RuCp2 adsorbed on fluorinated β-Ga2O3(010), with 2.9 terminal F and 8.7 bridging F per nm², undissociated, 0.73 molecules/nm² / ωB97M-V//r2SCAN+rVV10 (remark: not checked against measurements; the surface is metastable, as it has a lower form; a bond of the surface opens) / Ead (negative values indicate attraction to the surface): -1.44 eV